{"compound": "β-Si3N4(0001) covered with NH2 (6.0 nm⁻²) and NH (6.0 nm⁻²)", "system": "band of the rock of NH2 bonded to Hf and Si (mixed with the Si-N stretch of NH2 bonded to Hf and Si; one mode per cell) at the reacting site before the step N-HfCl2(NH2)* + NH3 → N-HfCl(NH2)2* + HCl (earlier: HfCl4 binds at N-H and loses Cl as HCl, then NH3 replaces the grafted group's Cl with NH2, releasing HCl), 1.5 nm² surface cell", "method": "r2SCAN+rVV10", "remark": "not checked against measurements", "surface-normal component of the infrared intensity per cell [km/mol]": 26}